Computed values

BaHfV2O8 (space group C2/m) | derived from the study of a defect (r²SCAN, against HSE06's band edges), and from the study of self-trapping (r²SCAN, with the carrier's self-interaction removed) | cost of replacing a hole by a proton -1.80 eV